[DFT-LDA] In₂Cu in P4/mmm, no. 123, at 20 gigapascals (remark: doubtful: it includes the strain energy of another functional's geometry): ΔH relative to Fm-3m = 124.9 meV atom⁻¹